DFT results

Q: What does GGA-PBE give for HfC [Fm-3m] (on the lattice of TiC)?
A: The DOS near E_F (about ±0.2 eV) is 0.123 states/eV per atom.

Q: What does GGA-PBEsol give for L12 Au3Ni (at 2 GPa) (remark: doubtful)?
A: The DOS near E_F (about ±0.2 eV) is 0.600 states/eV per atom.

Q: What does GGA-PBEsol give for VSiC2 [P63mc] (-2.25% uniaxial strain along [1-100], other dimensions held)?
A: The DOS near E_F (about ±0.2 eV) is 0.487 states/eV per atom, the strain energy per atom is 6.986 meV/atom and the uniaxial stress (tension positive) is -9.257 GPa.

Task: estimate the LDA result for TaAsI [P-6m2].
Answer: formation energy from the elements -0.21 eV atom⁻¹